Computed values

We ran HSE06 hybrid DFT on Mo_Te–V_Te complex with both defects in the same Te plane of free-standing monolayer 2H-MoTe2 and found that its q_max (stable charge states) is 1 e and its lowest thermodynamically stable charge state is -1 e.
When a Zn-on-Te substitution (ZnTe) in paratellurite (tellurium(IV) oxide) is calculated with HSE06 hybrid DFT (remark: a further charge may be stable), the highest thermodynamically stable charge state is 0.00 e and the lowest stable defect charge state is -2 e.
We ran HSE06 hybrid DFT on an interstitial C atom (C_i) in rutile germanium(IV) oxide (remark: a further charge may be stable; a lower state may be missing; this method missed its lab check) and found that its highest thermodynamically stable charge state is 4 e and its lowest stable defect charge state is 0.00 e.
We ran DD-RSH-CAM on an interstitial Cl atom (Cl_i) in cadmoselite (cadmium(II) selenide) (remark: a lower state may be missing; a charge may not be stable; a further charge may be stable; the guest may have taken a host atom's site; this method missed its lab check) and found that its highest thermodynamically stable charge state is 2 e.
We ran HSE06 hybrid DFT on a Ta-on-Ge substitution (TaGe) in zinc-blende GeSi (remark: a charge may not be stable) and found that its highest thermodynamically stable charge state is 1 e.
When a Ca-on-Ga substitution (CaGa) in monoclinic gallium sesquioxide (4i site, CN = 6 (O), mean d = 2.00 Å) is calculated with DD-RSH-CAM (remark: a lower state may be missing; the carriers may be the host's own; a charge may not be stable; a further charge may be stable; this method missed its lab check), the highest thermodynamically stable charge state is 1 e.
When an Al-on-Si substitution (AlSi) in 4H-carborundum (Wyckoff 2b site, 4-fold coordinated by C, mean neighbour distance 1.89 Å) is calculated with HSE06 hybrid DFT (remark: a further charge may be stable; not checked against measurements), the highest thermodynamically stable charge state is 0.00 e and the lowest stable defect charge state is -1 e.
When a vanadium-on-Ga substitution in α-gallium mononitride is calculated with HSE06 hybrid DFT (remark: a further charge may be stable; this method missed its lab check), the highest thermodynamically stable charge state is 2 e and the lowest stable defect charge state is 0.00 e.
When a Pt-on-Zr substitution (PtZr) in polar orthorhombic zirconium(IV) oxide is calculated with DD-RSH-CAM (remark: the carriers may be the host's own; a charge may not be stable), the highest thermodynamically stable charge state is 2 e.
When a Mg-on-Ti substitution (MgTi) in tetragonal barium metatitanate (space group P4mm) is calculated with DD-RSH-CAM (remark: the perfect host is probably unstable at 0 K), the highest thermodynamically stable charge state is 1 e and the lowest stable defect charge state is -2 e.
When interstitial K in rutile SnO2 (space group P42/mnm) is calculated with DD-RSH-CAM (remark: a lower state may be missing; this method missed its lab check), the highest thermodynamically stable charge state is 1 e and the lowest stable defect charge state is 0.00 e.
When an interstitial F atom (F_i) in zinc-blende indium monophosphide is calculated with DD-RSH-CAM (remark: a lower state may be missing; this method missed its lab check), the highest thermodynamically stable charge state is 1 e and the lowest stable defect charge state is -1 e.
When interstitial H in HfZrO4 (space group P-1) (an ordered alloy) is calculated with r2SCAN with HSE06 band edges (remark: a lower state may be missing), the highest thermodynamically stable charge state is 1 e and the lowest stable defect charge state is -1 e.
We ran DD-RSH-CAM on interstitial Si in Ta3N5 (space group Cmcm) (remark: a further charge may be stable; a lower state may be missing; this method missed its lab check) and found that its highest thermodynamically stable charge state is 4 e and its lowest stable defect charge state is 0.00 e.
We ran r2SCAN with HSE06 band edges on an interstitial Cr atom (Cr_i) in wurtzite indium mononitride (remark: a lower state may be missing; a further charge may be stable; this method missed its lab check) and found that its highest thermodynamically stable charge state is 3 e and its lowest stable defect charge state is 2 e.
When an interstitial Ar atom (Ar_i) in rutile titanium(IV) oxide is calculated with r2SCAN with HSE06 band edges (remark: the carriers may be the host's own; a lower state may be missing; the guest may have taken a host atom's site), the highest thermodynamically stable charge state is 2 e.
We ran r2SCAN+rVV10 with HSE06 band edges on an interstitial Fe atom (Fe_i) in AlSb (aluminium antimonide) (space group F-43m) (remark: a lower state may be missing) and found that its highest thermodynamically stable charge state is 1 e and its lowest stable defect charge state is -1 e.
We ran DD-RSH-CAM on a Na-on-Ti substitution (NaTi) in cubic perovskite strontium titanium trioxide and found that its highest thermodynamically stable charge state is 1 e and its lowest stable defect charge state is -3 e.
When an interstitial F atom (F_i) in zinc-blende cadmium monosulfide (space group F-43m) is calculated with r2SCAN with HSE06 band edges (remark: a lower state may be missing), the highest thermodynamically stable charge state is 1 e and the lowest stable defect charge state is -1 e.
When Fe on Cu's site in Cu2O (space group Pn-3m) is calculated with HSE06 hybrid DFT (remark: this method missed its lab check), the highest thermodynamically stable charge state is 1 e and the lowest stable defect charge state is 0.00 e.
We ran r2SCAN with HSE06 band edges on As on a lattice site (AsGe) in germanium-I (remark: this method missed its lab check) and found that its highest thermodynamically stable charge state is 1 e and its lowest stable defect charge state is 0.00 e.
When an interstitial Ru atom (Ru_i) in B-ditantalum pentoxide is calculated with r2SCAN with HSE06 band edges (remark: a lower state may be missing; a further charge may be stable; the carriers may be the host's own; a charge may not be stable), the highest thermodynamically stable charge state is 6 e.
When Sr on a lattice site (SrSi) in diamond cubic elemental silicon (space group Fd-3m) is calculated with HSE06 hybrid DFT, the highest thermodynamically stable charge state is 1 e.
We ran r2SCAN with HSE06 band edges on a Ta-on-Al substitution (TaAl) in CuAu-I GaAlAs2 (alloy with an ordered atomic arrangement) and found that its highest thermodynamically stable charge state is 2 e and its lowest stable defect charge state is 0.00 e.
We ran HSE06 hybrid DFT on an interstitial W atom (W_i) in trigonal tellurium (remark: a lower state may be missing; a charge may not be stable; a further charge may be stable; this method missed its lab check) and found that its highest thermodynamically stable charge state is 3 e and its lowest stable defect charge state is -2 e.
When a Ti-on-Ge substitution (TiGe) in rhombohedral germanium(II) telluride is calculated with r2SCAN+rVV10 with HSE06 band edges (remark: a charge may not be stable; this method missed its lab check), the highest thermodynamically stable charge state is 2 e.
We ran DD-RSH-CAM on a B-on-Mg substitution (BMg) in magnesium aluminium oxide spinel (remark: a lower state may be missing; a further charge may be stable; this method missed its lab check) and found that its highest thermodynamically stable charge state is 1 e and its lowest stable defect charge state is -1 e.
When an interstitial Al atom (Al_i) in zinc-blende indium monoantimonide (space group F-43m) is calculated with r2SCAN+rVV10 with HSE06 band edges (remark: a lower state may be missing; this method missed its lab check), the highest thermodynamically stable charge state is 1 e and the lowest stable defect charge state is 0.00 e.
We ran HSE06 hybrid DFT on a Zr-on-Al substitution (ZrAl) in YAl3N4 (space group Cm) (ordered alloy, Wyckoff position 2a, coordinated by 4 N at an average distance of 1.95 Å) (remark: a further charge may be stable; this method missed its lab check) and found that its highest thermodynamically stable charge state is 1 e and its lowest stable defect charge state is 0.00 e.
When a N-on-S substitution (NS) in CdI2-type hafnium(IV) sulfide is calculated with DD-RSH-CAM (remark: a lower state may be missing; a charge may not be stable; a further charge may be stable; this method missed its lab check), the highest thermodynamically stable charge state is 1 e and the lowest stable defect charge state is -1 e.
When Cr on Si's site in GeSi3 (space group P-4m2) (an ordered alloy, on the 2g site with 2 Si + 2 Ge neighbours at a mean 2.38 Å) is calculated with r2SCAN with HSE06 band edges (remark: a further charge may be stable; a charge may not be stable; this method missed its lab check), the highest thermodynamically stable charge state is 0.00 e and the lowest stable defect charge state is -1 e.
When an interstitial As atom (As_i) in c-boron nitride is calculated with DD-RSH-CAM (remark: a lower state may be missing; a charge may not be stable; the guest may have taken a host atom's site; this method missed its lab check), the highest thermodynamically stable charge state is 4 e.